TiSi₂ (Cmcm), interstitial argon (Arᵢ) diffusion, Ar kicks out Si and occupies its site during migration, slowest axis ∥ [010] / RPBE + harmonic transition-state theory on rescaled r²SCAN geometries and vibrations (remark: not checked against measurements; the lowest interstitial has a host atom off its site, which may take a high barrier to reach; the small cell strains the interstitial, raising its energy; the small cell strains the saddle, raising its energy; the barrier within one plane is at rougher settings; one saddle of the network is mostly a move of host atoms, with an assumed prefactor; one hop wasn't confirmed by a DFT saddle, so a barrier may be higher; a lower path may have been missed; most of the impurity would be trapped at vacancies, so a measured diffusivity would be lower; reaching this path from the most stable site may cost more) / log10 of the diffusion coefficient in m²/s at 100 °C -32.0 / log10 of the diffusion coefficient in m²/s at 400 °C -20.8 / log10 of the diffusion coefficient in m²/s at 800 °C -15.7 / diffusion activation energy Q (from the slope of the Arrhenius plot at 400 °C) 1.85 eV / log₁₀[D₀/(m² s⁻¹)] at 400 °C -7.0
TiAlN₂ (I4₁/amd), interstitial carbon (Cᵢ) diffusion, ground state C_N with the N atom pushed out, slow axis [001] / RPBE + harmonic transition-state theory on rescaled r²SCAN geometries and vibrations (remark: not checked against measurements; most of the impurity would be trapped at vacancies, so a measured diffusivity would be lower) / log10 of the diffusion coefficient in m²/s at 100 °C -36.6 / log10 of the diffusion coefficient in m²/s at 400 °C -22.9 / log10 of the diffusion coefficient in m²/s at 800 °C -16.5 / diffusion activation energy Q (from the slope of the Arrhenius plot at 400 °C) 2.27 eV / log₁₀[D₀/(m² s⁻¹)] at 400 °C -5.9
Ru2Al3 (I4/mmm), Ar migration by the interstitial mechanism, in the slowest direction, along [001] / RPBE + harmonic transition-state theory on rescaled r²SCAN geometries and vibrations (remark: not checked against measurements; the small cell strains the interstitial, raising its energy; the small cell strains the saddle, raising its energy; a lower path may have been missed; most of the impurity would be trapped at vacancies, so a measured diffusivity would be lower) / log10 of the diffusion coefficient in m²/s at 100 °C -27.9 / log10 of the diffusion coefficient in m²/s at 400 °C -17.9 / log10 of the diffusion coefficient in m²/s at 800 °C -13.5 / diffusion activation energy Q (from the slope of the Arrhenius plot at 400 °C) 1.63 eV / log₁₀[D₀/(m² s⁻¹)] at 400 °C -5.8
an extra O atom in amorphous Zr41Si11N48, mean over cells, no tunneling / RPBE + harmonic transition-state theory on rescaled r²SCAN geometries and vibrations (remark: not checked against measurements; a most stable site has a host atom moved to another place, and a lower one may have been missed; the glass itself settled at a site, which makes this unsure; leaves out a cell with no converged saddle; for H in metallic glasses such barriers are mostly above the measured ones; a learned potential made the glass; may be off by several orders of magnitude) / log10 of the diffusion coefficient in m²/s at 25 °C -46.9 / log10 of the diffusion coefficient in m²/s at 100 °C -38.7 / log10 of the diffusion coefficient in m²/s at 400 °C -24.4